[r2SCAN+rVV10] In2SiSe5 (P21/c, monoclinic): theoretical bandgap = 1.78 eV
[r2SCAN+rVV10] monoclinic SrC2: net spin moment = 0.00 μB per atom
[DFT-r2SCAN] TaSi (C2/m, monoclinic): density ρ = 11.18 g cm⁻³, energy relative to competing phases = 192 meV per atom, energy of cohesion = 6.70 eV atom⁻¹, electronic density of states at the Fermi level N(E_F) = 0.48 per eV per atom
[DFT-HSE06] SrZrO3 (R-3c, rhombohedral): theoretical minimum vertical gap between the valence and conduction bands = 5.37 eV
[DFT-r2SCAN] NaAlH4 (Imma, orthorhombic): density ρ = 1.18 g cm⁻³, energy relative to competing phases = 17 meV per atom, energy of cohesion = 2.53 eV atom⁻¹; vs experiment: NaAlH4 (I41/a): density = 1.24 g/cm³ (298 K)
[DFT-r2SCAN] Ca7La2Y2O9 (I4/mmm, tetragonal): net spin moment = 0.07 μB per atom
[PET-MAD, harmonic, on a structure that the potential relaxed and DFT didn't] MoCu3 (P3, trigonal): MLIP-predicted lowest ω_opt(Γ) (< 0 if imaginary) = 11 cm⁻¹, ML-potential frequency of the top Gamma-point phonon excluding the LO shift = 314 cm⁻¹, minimum phonon frequency over cell-doubling q-points with a machine-learned interatomic potential (negative values denote imaginary frequencies) = 5 cm⁻¹, most negative phonon frequency (MLIP, 0 if no imaginary modes) = 0 cm⁻¹, highest phonon frequency from a machine-learned interatomic potential = 315 cm⁻¹, average phonon frequency from a machine-learning interatomic potential = 163 cm⁻¹
[DFT-r2SCAN] Ba3La2Sb4 (Pnma, orthorhombic): volume per atom = 41.7 Å3/atom